First-principles data

unhydroxylated α-quartz SiO2(0001) terminated by siloxane bridges, one impact of a neutral 25 eV H atom, incident along the normal, aimed at a point 0.1 Å from the highest Si atom, on a line that passes 1.57 Å from O at the top and 1.51 Å from O 0.1 Å below the top, slab at 0 K, depths below the host's highest atom, negative above it by r2SCAN molecular dynamics (remark: the pseudopotentials make the closest collision's repulsion too low; one trajectory, not a mean) → kinetic energy carried by the projectile 0.1 fs into the trajectory 25.02 eV, kinetic energy carried by the projectile 1 fs into the trajectory 24.89 eV, kinetic energy carried by the projectile 2 fs into the trajectory 24.24 eV, kinetic energy carried by the projectile 2.9 fs into the trajectory 20.73 eV, kinetic energy carried by the projectile 4.1 fs into the trajectory 0.56 eV, kinetic energy carried by the projectile 4.6 fs into the trajectory 9.97 eV
clean (100) surface of tungsten, one impact of a neutral 25 eV He atom, normal incidence, impact parameters 1.81 and 1.89 Å to two top-layer W atoms, slab at 0 K, depth measured from the topmost host atom, positive inward by r2SCAN molecular dynamics (remark: the total energy wasn't well conserved; one trajectory, not a mean) → kinetic energy carried by the projectile 0.4 fs into the trajectory 24.94 eV, kinetic energy carried by the projectile 2.3 fs into the trajectory 24.81 eV, kinetic energy carried by the projectile 4.1 fs into the trajectory 24.49 eV, kinetic energy carried by the projectile 6 fs into the trajectory 23.79 eV, kinetic energy carried by the projectile 8 fs into the trajectory 22.24 eV, kinetic energy carried by the projectile 10 fs into the trajectory 20.11 eV
clean (100) surface of silicon with buckled dimers in a p(2×2) arrangement, one impact of a neutral 50 eV Ne atom, normally incident on a substrate at 0 K, aimed 0.1 Å off the outermost silicon atom, along a line 0.10 Å from top-layer silicon and 1.82 Å from silicon 1.4 Å beneath the top, depths from the outermost substrate atom, negative on the vacuum side by r2SCAN molecular dynamics (remark: the pseudopotentials make the closest collision's repulsion too low; one trajectory, not a mean) → kinetic energy carried by the projectile 31.1 fs into the trajectory 2.04 eV, kinetic energy carried by the projectile 45.6 fs into the trajectory 2.16 eV
a-HfO2 (6.7 OH/nm²), one impact of a neutral 25 eV Ar atom, θ = 0° from the surface normal, impact parameter b = 1.81 Å (H, depth 0.8 Å) and 1.95 Å (O, depth 1.2 Å), T_slab = 0 K, depth = 0 at the topmost host atom, negative above by r2SCAN molecular dynamics (remark: the total energy wasn't well conserved; one trajectory, not a mean; a learned potential made the glass) → kinetic energy carried by the projectile 1.2 fs into the trajectory 25.01 eV, kinetic energy carried by the projectile 7.1 fs into the trajectory 24.94 eV, kinetic energy carried by the projectile 13 fs into the trajectory 24.49 eV, kinetic energy carried by the projectile 19 fs into the trajectory 23.47 eV, kinetic energy carried by the projectile 25.1 fs into the trajectory 22.74 eV, kinetic energy carried by the projectile 31.2 fs into the trajectory 21.68 eV
bare (100)-oriented MgO surface, one impact of a neutral 35 eV Ar atom, incident along the normal, aimed at a point 0.1 Å from the highest Mg atom, on a line that passes 0.10 Å from Mg at the top and 0.09 Å from O 2.1 Å below the top, slab at 0 K, depths below the host's highest atom, negative above it by r2SCAN molecular dynamics (remark: the total energy wasn't well conserved; one trajectory, not a mean) → kinetic energy carried by the projectile 45.4 fs into the trajectory 0.05 eV, kinetic energy carried by the projectile 79 fs into the trajectory 1.96 eV, kinetic energy carried by the projectile 97.8 fs into the trajectory 2.91 eV, kinetic energy carried by the projectile 113.9 fs into the trajectory 3.23 eV, kinetic energy carried by the projectile 149 fs into the trajectory 3.28 eV, kinetic energy carried by the projectile 166.3 fs into the trajectory 3.26 eV
amorphous InGaZnO4 with no surface termination, one impact of a neutral 15 eV Ar atom, θ_i = 0°, aim point 0.1 Å off the centre of the largest gap between the top atoms, impact parameters 1.13 Å to O (1.8 Å below the top) and 1.83 Å to Zn (2.4 Å below the top), T = 0 K, at the instant of maximum force on the projectile by r2SCAN molecular dynamics (remark: the total energy wasn't well conserved; one trajectory, not a mean; a learned potential made the glass) → projectile kinetic energy 9.92 eV
rearranged form of amorphous Si3N4 with F and NH, one impact of a neutral 35 eV Ar atom, incident along the normal, aimed at a point 0.1 Å from the middle of the widest gap between the top atoms, on a line that passes 0.24 Å from H 1.7 Å below the top and 0.37 Å from N 2.5 Å below the top, slab at 0 K, depths below the host's highest atom, negative above it by r2SCAN molecular dynamics (remark: one trajectory, not a mean; a learned potential made the glass) → kinetic energy carried by the projectile 1 fs into the trajectory 35.05 eV, kinetic energy carried by the projectile 6 fs into the trajectory 34.97 eV, kinetic energy carried by the projectile 11 fs into the trajectory 33.83 eV, kinetic energy carried by the projectile 16 fs into the trajectory 27.71 eV, kinetic energy carried by the projectile 21.5 fs into the trajectory 15.73 eV, kinetic energy carried by the projectile 22.5 fs into the trajectory 13.72 eV